First-principles data

| Formula | Space group | Functional | Remark | Result |
|---|---|---|---|---|
| triclinic Ga4SeSTe4 | P1, No. 1 | r2SCAN | - | average bond length from S to its 2 closest atoms 2.230 angstrom |
| orthorhombic chromium tetraboride | Immm, No. 71 | r2SCAN | - | DOS within ~0.2 eV of E_F 0.100 states/eV per atom |
| orthorhombic Ba2FeO3 | Immm, No. 71 | HSE06 | - | highest spin magnetic moment among all atomic sites 3.557 μB |
| Ir2CoNi | C2/m | SevenNet-l3i5 (machine-learned potential) | without LO-TO splitting | maximum zone-center phonon frequency (no LO-TO splitting) 279 cm-1 |